Simulation summary

## AlSiO3 (#162), +1% uniaxial strain along [1-100]
SCAN results
calculated direct gap E_g,dir: 6.200 eV

## ordered GaP0.875Sb0.125 (#121), +1.6% biaxial strain in the (001) plane
mTASK results
calculated direct gap E_g,dir: 2.131 eV

## SeO2Cl2 (#43)
DD-RSH-CAM results
calculated direct gap E_g,dir: 6.247 eV

## LaSeH (#187)
HSEsol results
calculated direct gap E_g,dir: 3.142 eV
median optical transition energy: 6.011 eV

## Zr2SrBaO6 (#38), +2% biaxial strain in the (100) plane
HSE06@PBE results
calculated direct gap E_g,dir: 5.586 eV

## LuLa3Ba3O9 (#146)
hybrid DFT (HSE06) results
calculated direct gap E_g,dir: 4.506 eV

## C10H6F6N2O2 (#2)
DFT (LDA) results
calculated direct gap E_g,dir: 2.921 eV

## C5H8N4O4 (Cc), at 6 GPa
HSE06+D3(BJ) results
calculated direct gap E_g,dir: 4.567 eV
hole effective mass (harmonic mean over directions): 2.212 m_e

## Al3In2AsP4 (#160), +1.6% biaxial strain in the (0001) plane
SCAN+rVV10 results
calculated direct gap E_g,dir: 1.479 eV

## C2F6Se (#11)
r2SCAN+D3(BJ) results
calculated direct gap E_g,dir: 3.249 eV

## PbBa3O5 (#215)
DFT (r2SCAN) results
calculated direct gap E_g,dir: 0.945 eV

## LaF3 (#194), +2% uniaxial strain along [0001], other dimensions held
DFT-PBEsol results
calculated direct gap E_g,dir: 6.193 eV
observed: unstrained LaF3 (P-3c1): band gap = 9.7 eV